According to r²SCAN+rVV10, NpLa<sub>3</sub>Tl<sub>3</sub>S<sub>8</sub> (#166) has a magnetic moment of 0.00 μB per atom.